First-principles data

Task: estimate the r2SCAN+rVV10 result for a free-standing (001) film of 6 cation layers cut from monoclinic (P21/c) HfO2 (2×1 cell, bare, doped with 2 N for O and 1 O vacancy per 53 Å² cell, dopants in the second cation layer) (remark: not checked against measurements).
Answer: mean change in the bond vectors far from the dopants 0.03 Å